First-principles data

At the r2SCAN level, FeCdGa5 [Ama2] (on the lattice of FeAl5Cd) shows a density of states within about 0.4 eV of the Fermi energy of 0.344 states/eV per atom. At the MS1 level, La2Si2O7 [C2/m] (remark: doubtful) shows a reciprocal of the direction-averaged inverse hole effective mass of 2.379 m0. According to HSE06, Re3VTe8 [#166] (using the VMn3Te8 cell parameters) has a largest local spin magnetic moment μ_spin of 1.738 Bohr magnetons. According to PET-OMAD-S (machine-learned potential), barium magnesium tungstate [#123] (P4/mmm-ordered, unlike-pair fraction 67%) has a relative energy vs. Fm-3m ordering of 98.80 meV/atom. According to PBEsol, dichromium carbide [#58] has a density of states within about 0.2 eV of the Fermi energy of 0.867 states/eV per atom. According to rVV10, C5H8Te3 [#15] (2 GPa) has a volume of 13.1 Å³/atom. At the PBEsol0 level, Mg2Fr4Se3O [#8] shows a calculated E_g of 3.12 eV. At the SCAN level, Cu2VGe [#139] shows a density of states within about 0.2 eV of the Fermi energy of 0.807 states/eV per atom and a mean Fermi velocity ⟨v_F⟩ of 3.642 10⁵ m/s. At the PBEsol level, TiNb5Ga2C2 [Amm2] (on the lattice of Zr5TiGa2C2) shows a Debye temperature derived from elastic moduli of 389.2 K. At the SOGGA level, Ni7PtSn8 [P-3m1] shows a calculated E_g of 0.00 eV. At the LDA level, Ni2Li [#227] shows a softest optical mode frequency at q = 0 (negative if unstable) of 101.3 cm⁻¹. According to PBEsol, ZnSr2GeN [#11] (remark: without LO-TO splitting) has a highest-frequency Γ mode without LO–TO splitting of 567 cm⁻¹.